At the HSE06@PBE level, NaTaO3 (Pnma, no. 62) shows a calculated direct gap Eg,dir of 4.090 eV. Measurements on it find a band gap of 4.0 eV (perovskite, approximate).
At the HSEsol level, ordered ZnSe0.5Te0.5 (P3m1, no. 156) shows a calculated direct gap Eg,dir of 1.262 eV. Experimentally, ZnSe0.5Te0.5 (alloy, F-43m) has a band gap of 2.12 eV.